Simulation summary

compound & space group & case & functional & remark & result \\
\hline
Fe2Co2Cu5Au3 & Cm & - & DFT-PBEsol & - & average distance from the Cu site to its 12 nearest neighbors 2.628 Å \\
CsRbLi2SnO4 & P-1, triclinic & - & MACE-MPA-0+D3(BJ) (machine-learned potential) & - & incompressibility 38 GPa \\
In6N2P3As & Cm & - & PET-OMat-S (machine-learned potential) & without LO-TO splitting & ω_max(Γ) 442 cm^-1 \\
O'3-NaNiO2 & - & - & HSE03 & - & magnetic moment 0.25 Bohr magnetons per atom \\
Ba2TcS4 & I4/mmm & - & DFT-r2SCAN & - & volume 24.5 Å3/atom \\
Ti3TaCo4 & R-3m & - & DFT-PBEsol & - & length of lattice vector a 4.106 Å; unit cell dimension c 21.16 Å; density 9.034 g cm⁻³; mean NN distance 2.466 Å \\
ordered PbZn0.5Hg0.5Te2 & P2/m, monoclinic & 4.5 GPa & DFT-r2SCAN & - & density of states within about 0.2 eV of the Fermi energy 0.238 states/eV per atom \\
Mn5CoNi & R3m, rhombohedral & (0001)-plane biaxial strain: +2%, cell clamped out of plane & DFT (LDA) & - & density of states within about 0.2 eV of the Fermi energy 1.514 states/eV per atom \\
CoIrNi4Zn2C2 & I4/mmm, tetragonal & - & DFT-PBEsol & - & calculated Eg 0.00 eV \\
La3NbO7 & Cmcm, orthorhombic & +3.6% shear deformation between [001] and [100] & DFT-PBEsol & - & strain energy Es 5.411 meV per atom; shear component of the stress tensor 3.280 GPa \\
ordered Cs1.5Rb0.5Se & Ibam, orthorhombic & - & DFT-r2SCAN & - & total energy with respect to the P-4m2-ordered phase -3.717 meV per atom \\
Mn5FePt2Ni8 & P-1, triclinic & -3% (001) biaxial strain & HSEsol & - & magnetic moment 1.78 Bohr magnetons per atom \\